Calculations on Ca4Pb2Bi (I-42d) with PBEsol yield a density of 5.93 g/cm³, an energy above competing phases of 112 meV/atom and a states at Fermi level of 0.91 per eV per atom. Calculations on ZrTe (P-6m2, #187) with r2SCAN+rVV10 yield a density of 7.57 g/cm³, an energy above competing phases of -52 meV/atom, a cohesive energy of 5.32 eV/atom and a states at Fermi level of 0.12 per eV per atom. With r2SCAN, we obtain for MnP-type PdGe a density of 9.21 g/cm³, an energy above competing phases of -27 meV/atom, a cohesive energy of 4.41 eV/atom and a states at Fermi level of 0.25 per eV per atom. Calculations on KNa2CaFe2(PO4)3 (C2/c, #15) with r2SCAN+U yield a density of 3.27 g/cm³ and an energy above competing phases of 42 meV/atom. Calculations on Nb4As3N (P63/mmc, #194) with r2SCAN yield a density of 7.96 g/cm³, an energy above competing phases of 86 meV/atom, a cohesive energy of 5.73 eV/atom and a states at Fermi level of 0.30 per eV per atom. Calculations on Ag3CdIn4 (R-3m, #166) with r2SCAN+rVV10 yield a density of 8.84 g/cm³, an energy above competing phases of 72 meV/atom, a cohesive energy of 2.65 eV/atom and a states at Fermi level of 0.32 per eV per atom. With r2SCAN+rVV10, we obtain for Ga2SeS (P63mc) a density of 4.51 g/cm³, an energy above competing phases of 11 meV/atom and a cohesive energy of 3.67 eV/atom. With r2SCAN, we obtain for LaDyTi2O5S2 (I4mm, #107) a density of 5.28 g/cm³ and an energy above competing phases of 10 meV/atom. Calculations on ilmenite-type ZnSiO3 (R-3) with r2SCAN yield a density of 5.24 g/cm³, an energy above competing phases of 115 meV/atom and a cohesive energy of 5.31 eV/atom. Measurements on it find a density of 5.253 g/cm³ (ilmenite, X-ray density, powder X-ray diffraction). Calculations on La3Mg2P2S2 (R-3m) with r2SCAN+rVV10 yield a density of 4.64 g/cm³, an energy above competing phases of 36 meV/atom, a cohesive energy of 5.02 eV/atom and a states at Fermi level of 0.43 per eV per atom. With r2SCAN, we obtain for LiPd2Ag2 (P63/mmc, #194) a density of 9.42 g/cm³, an energy above competing phases of 39 meV/atom, a cohesive energy of 3.29 eV/atom and a states at Fermi level of 0.35 per eV per atom. Calculations on Ir2Al3 (Immm, #71) with r2SCAN yield a density of 11.16 g/cm³, a cohesive energy of 5.90 eV/atom and a states at Fermi level of 0.233 per eV per atom. Calculations on LaNiC2 (Amm2) with r2SCAN yield a density of 6.61 g/cm³, an energy above competing phases of -33 meV/atom, a cohesive energy of 6.30 eV/atom and a states at Fermi level of 0.51 per eV per atom. Calculations on Ca2InGa2GeSi2O12F (P21/m, #11) with r2SCAN yield a density of 4.50 g/cm³, an energy above competing phases of 85 meV/atom and a cohesive energy of 5.48 eV/atom. Calculations on ThRu4As10P2 (C2/m, #12) with r2SCAN yield a density of 7.94 g/cm³, an energy above competing phases of 18 meV/atom and a cohesive energy of 4.49 eV/atom. Calculations on Re6RuOs (P-6m2, #187) with HSE06 yield a density of 20.50 g/cm³ and an energy above competing phases of 7 meV/atom.